DFT results

Crystal  Symmetry  System  Functional  Surface energy σ [J/m^2]
orthorhombic ordered Sc0.5In0.5N(110) slab  Pmc21, #26  -  r2SCAN  1.53
tetragonal V6AlGe(102) slab  P4/mmm, #123  -  r2SCAN  2.38
rhombohedral Sc3AlO6(21-31) slab  R-3, #148  -  r2SCAN  1.50
CaAg2Ge2  I4/mmm  (110) surface  PBEsol  0.99
monoclinic Ni3Pt2B2(001) slab  C2/m, #12  non-spin-polarized  r2SCAN  1.76
orthorhombic Cd3Te2S(310) slab  Cmc21, #36  -  r2SCAN+rVV10  0.38
cubic MgSi23(111) slab  Pm-3n, #223  -  r2SCAN  1.06
chalcopyrite-type ZnGeP2(211) slab  -  -  r2SCAN+rVV10  1.12